First-principles data

1. TiSi in Cmmm, no. 65, (010) facet, 10.3 Å thick layer: r2SCAN surface energy 1.21 J/m²
2. Fr2RbLuF6 in Fm-3m, (110) surface, 6.8 Å film: r2SCAN surface energy 0.27 J/m²
3. LaRh$_4$Ge$_2$ in P4$_2$/mnm, no. 136: HSE06 theoretical VBM–CBM gap 0.00 eV
4. LaZn$_2$Al$_2$ in I4/mmm, no. 139, Ga atom occupying an Al lattice site, 1 in every 10 substituted: AM05 (remark: doubtful: it includes the strain energy of another functional's geometry) substitutional energy -0.17 eV
5. MgLa$_3$Al$_2$ in P4/mmm, no. 123, (110) facet, 5.3 Å thick layer: r2SCAN+SOC theoretical VBM–CBM gap 0.00 eV
6. AuInBi in P3m1, no. 156, neutral Au interstitial, 36-atom supercell, referenced to the pure elements: PBEsol formation enthalpy 0.66 eV
7. Sr$_2$PdO$_4$ in Pbam, no. 55: MACE-MPA-0+D3(BJ) (machine-learned potential) isotropic shear modulus μ (Hill approximation) 43.69 GPa, Young's modulus E in the Hill approximation 113.7 GPa, polycrystalline Poisson's ratio ν (Hill average) 0.301, longitudinal acoustic velocity (polycrystalline average) 5.139 km/s, polycrystalline shear wave velocity 2.743 km/s, Debye temperature from elastic wave velocities 377.4 K
8. Rh2BiPS2 in P21: WC electron effective mass m* 0.46 m₀
9. Sr2In3 in C2/m, Pb substituting for In (site 1 of 3), 1 in 18: HSE06 (remark: doubtful: it includes the strain energy of another functional's geometry) substitutional energy -0.22 eV
10. Pt$_3$Pd$_5$ in R$\bar{3}$m, no. 166, Ni atom occupying a Pd lattice site (site 3 of 3), 1 in every 20 substituted: r2SCAN (remark: doubtful: the cells may be in different spin or electronic states, so their differences needn't come from the stated change) substitutional energy -0.35 eV
11. LiCaGaF6 in P312, neutral O interstitial, 27-atom cell, from the pure elements: PBEsol formation enthalpy 2.57 eV
12. Nb$_4$CoIr$_3$Pb$_4$ in P$\bar{4}$3m, no. 215: HSE06 bulk modulus 174 GPa
13. Mn$_2$Pd$_3$Au$_6$ in C2/m, no. 12, (001) facet, 9.8 Å thick layer: PBEsol surface energy 1.66 J/m²
14. Ba$_4$GaGe$_7$ in P$\bar{6}$m2, no. 187: vdW-DF-C09 (remark: doubtful: it includes the strain energy of another functional's geometry) ΔH$_{mix}$ relative to BaGa$_2$ (P6/mmm) and BaGe$_2$ (P6/mmm) -7.456 meV/atom
15. Cs$_5$HBr$_4$ in Fmmm, no. 69, Se atom occupying a Br lattice site (site 2 of 2), 1 in every 12 substituted: WC (remark: doubtful: the cells may differ in a second way, such as a distortion that only some of them made, so their differences needn't come from the stated change) theoretical largest gap near E$_F$ 2.678 eV, theoretical HOMO-LUMO energy gap ΔE$_{HL}$ 0.000 eV
16. RuIr$_2$Co$_9$ in P$\bar{6}$m2, no. 187, Fe atom occupying a Co lattice site (site 5 of 5), dopant: Fe, 2.78%: r2SCAN mean density of states in a window of roughly ±0.4 eV centred on E$_F$ 0.902 states/eV per atom, spin polarisation in the vicinity of the Fermi level -40.80 %, M$_{tot}$ per cell 67.83 μB, maximum atom-resolved spin moment 2.754 μB
17. 1T-SiTe$_2$, Cd atom occupying a Si lattice site, 1 in every 9 substituted: r2SCAN+rVV10 (remark: doubtful) mean density of states in a window of roughly ±0.4 eV centred on E$_F$ 0.371 states/eV per atom
18. rhombohedral BaTiO3 in R3m: SevenNet-l3i5 (machine-learned potential) isotropic shear modulus μ (Hill approximation) 36.63 GPa, Young's modulus E in the Hill approximation 97.31 GPa, c$_{11}$ 214.1 GPa, c$_{12}$ 63.48 GPa, c$_{13}$ 27.24 GPa, c$_{33}$ 192.5 GPa; vs experimental value: BaTiO3 (P4mm): shear modulus 37 GPa (298 K), Young's modulus 110 GPa
19. orthorhombic CaVO3 in Pnma, (100) surface, 8.0 Å film: r2SCAN+D3(BJ) (remark: doubtful: it includes the strain energy of another functional's geometry) surface energy 1.29 J/m²
20. Y$_4$N$_2$Te$_3$ in C2/m, no. 12, (010) facet, 4.0 Å thick layer: HSEsol theoretical minimum direct band gap 2.909 eV
21. Zr$_2$Ta$_3$Ge$_4$ in P2$_1$/c, no. 14, (010) facet, 13.9 Å thick layer: r2SCAN+SOC mean density of states in a window of roughly ±0.2 eV centred on E$_F$ 0.415 states/eV per atom
22. Mo$_6$CoPt in P4/mmm, no. 123, neutral C at an interstitial site, 32-atom simulation cell: PBEsol mean density of states in a window of roughly ±0.4 eV centred on E$_F$ 0.940 states/eV per atom
23. MgNi$_2$In in P4/mmm, no. 123, Cu atom occupying a Mg lattice site, 1 in every 8 substituted: r2SCAN+SOC mean density of states in a window of roughly ±0.4 eV centred on E$_F$ 0.524 states/eV per atom
24. SrLaAgSTe$_2$ in Cmcm, no. 63: BEEF-vdW electron effective mass m* 0.69 m₀
25. CsAg3F6 in P1, neutral F vacancy (site 5 of 6), 30-atom cell: r2SCAN+D3(BJ) theoretical largest gap near E$_F$ 1.585 eV, theoretical HOMO-LUMO energy gap ΔE$_{HL}$ 0.000 eV
26. Y$_3$Cu$_7$Zn$_2$ in C2/m, no. 12: r2SCAN mean density of states in a window of roughly ±0.4 eV centred on E$_F$ 0.539 states/eV per atom
27. YAl2InN4 in P2/m: r2SCAN+rVV10 m$_h$* (harmonic average over directions) 0.596 m₀
28. YAgSe$_2$ in P$\bar{4}$2$_1$m, no. 113, (001) facet, 8.6 Å thick layer: rSCAN (remark: doubtful: it includes the strain energy of another functional's geometry) surface energy 0.47 J/m²
29. ZrCoGa2 in Cmcm, neutral Ga-on-Co antisite, 32-atom cell: r2SCAN mean radial shift ⟨Δr⟩ of the defect's first neighbours (negative if inward) 0.115 Å, maximum change in position of a host atom 0.168 Å
30. Ti2GaN in P63/mmc, Ge substituting for Ga, 1 in 8: HSE06 mean density of states in a window of roughly ±0.4 eV centred on E$_F$ 0.315 states/eV per atom
31. MnFe$_2$Ga in Immm, no. 71, (010) facet, 8.0 Å thick layer: HSE06 mean density of states in a window of roughly ±0.2 eV centred on E$_F$ 0.355 states/eV per atom, spin polarisation in the vicinity of the Fermi level -12.96 %, maximum atom-resolved spin moment 4.115 μB
32. Ga2SeTe2 in Cm, Bi substituting for Te, 1 in 14: SOGGA substitutional energy 1.14 eV